- ZrSSe, two-dimensional (2D) nanosheet, in-plane εxx = εyy = +1%: HSE (remark: doubtful) valence band maximum below the vacuum level 6.40 eV
- WSe2 (tungsten diselenide), two-dimensional (2D) nanosheet: GGA-PBEsol valence band maximum below the vacuum level 5.14 eV